formula  system  method  remark  shortest bond from adsorbate C to surface Ta [angstrom]  shortest bond from adsorbate O to surface Ta [angstrom]  largest C-O bond length change upon adsorption [angstrom]  largest change in d(C–C) from the free to the adsorbed molecule [angstrom]  largest O-H bond length change upon adsorption [angstrom]
hexafluoroacetylacetone (enol) adsorbed on bare θ-TaN(0001), ending in Ta  coverage 1.12 per nm², intact  r2SCAN+rVV10  the surface is metastable, as it has a lower form; at best metastable, as a reacted form is lower in r2SCAN+rVV10  2.15  2.11  0.226  0.127  -0.033